Calculated properties

crystal & case & functional & remark & Hf 4f7/2 core-electron binding energy (CEBE) from the adsorbate-free substrate's vacuum level on a scale anchored to one measured line [eV] \\
\hline
bare monoclinic HfO2(-111) & surface Hf atom (bonded to 6 O, and to Si of the adsorbate; 1.3 Å below the adsorbate-free surface's top heavy atom) beside reacted Si2H6 (split into SiH3 (on O) and SiH3 (on Hf)), coverage 0.76 per nm² & r2SCAN ΔSCF on r2SCAN+rVV10 geometries & its lab check passed, but had no case like this; its calibration, in a metal, may not carry over; other products may be lower; less sure for a transition metal in a compound & 21.31 \\